Calculated properties

r²SCAN+rVV10 gives Li$_{2}$Mg$_{2}$PN (space group R-3m) a volume per atom of 13.9 A^3/atom.